Calculations on an atomically thin sheet of ordered Sn₀.₇₅Ge₀.₂₅S₁.₂₅Se₀.₇₅ with rSCAN (remark: doubtful: it includes the strain energy of another functional's geometry) yield a mixing energy relative to isostructural Sn₄S₅Se₃ and Ge₄S₅Se₃ sheets of 10.89 meV atom⁻¹.